Simulation summary

r2SCAN run on tetragonal Sc10Pb4N3 [I4/mmm, no. 139] finished: compression modulus = 97 GPa
r2SCAN run on tetragonal Nb4O5 [P42/nmc, no. 137] finished: compression modulus = 247 GPa
r2SCAN+rVV10 run on orthorhombic LiSi2N3 [Cmc21, no. 36] finished: compression modulus = 171 GPa
r2SCAN run on Ti3Ni2Zn3 [P4/mmm] finished: compression modulus = 127 GPa